First-principles data

| Formula | System | Functional | Shortest C–Ru bond length between adsorbate and surface [Å] | Shortest H–Ru bond length between adsorbate and surface [Å] | d_max(C-H) within the adsorbate [Å] |
|---|---|---|---|---|---|
| adsorbed CH₂ on the ruthenium (0001) surface already bearing 1.9 methylcyclopentadienyl groups per square nanometer | supercell area of 1.59 nm² | rev-vdW-DF2 | 2.06 | 1.82 | 1.22 |